Calculated properties

DFT (PBEsol) predicts that Si substituting for Al in V6AlSn in Pm-3 (1 in 4) has a density of states within about 0.4 eV of the Fermi level of 1.326 states/eV per atom.
HSE06 hybrid DFT gives a (110)-cut slab of Pt₅Co (film thickness ~8 Å, {100}-oriented with respect to the parent cubic axes) a work function of 5.40 eV.
r²SCAN+rVV10 gives a Ti-for-vanadium substitution (Ti_V) in WV₂ in I4/mmm, #139 (site fraction 1/18) a density of states within about 0.4 eV of the Fermi level of 1.178 states/eV per atom.
r2SCAN meta-GGA predicts that an Ir-for-Si substitution (Ir_Si) in Co₃Si in P6₃/mmc, #194 (site fraction 1/6) has a lattice constant a of 4.910 Å, a lattice constant c of 3.945 Å, a mean distance from the doped site to its 12 nearest neighbours of 2.463 Å and a change in volume per atom of 1.687 %.
HSE06 hybrid DFT predicts that ordered Ga₀.₆Al₀.₄P₀.₂As₀.₈(010) surface in Cm, #8 (t_film = 8.0 Å) has a computed band gap of 1.77 eV.
MS-PBEl gives a (010)-cut slab of Ag₆La₅Sr (approximately 8 Å thick, {110} in cubic notation, with copper replacing the outermost silver) a density of states within about 0.2 eV of the Fermi level of 0.968 states/eV per atom.
v2-sregTM predicts that the (110) surface of Pd4P in I41/a (7.2 Å film) has a density of states within about 0.2 eV of the Fermi level of 0.506 states/eV per atom.
vdW-DF2 predicts that NiZnLaGe₂(100) surface in I4̄m2, #119 (t_film = 6.2 Å) (remark: doubtful) has a density of states within about 0.2 eV of the Fermi level of 0.664 states/eV per atom.
SG4 predicts that Al₈Ag₄CaSi in P4mm, #99 has a density of states within about 0.4 eV of the Fermi level of 0.285 states/eV per atom.
DFT (PBEsol) gives NiPt₂Fe₅ in Pbam, #55 a density of states within about 0.4 eV of the Fermi level of 1.034 states/eV per atom, a spin polarisation near the Fermi level of -21.33 % and a largest spin moment on one atom of 2.732 μB.
DFT-LDA gives BiCdK in P4/nmm, #129 a volume of 30.4 Å³/atom.
DFT (PBEsol) gives the (10-11) surface of AgAsO3 in R-3 (12.4 Å film) an ionization energy of 6.41 eV.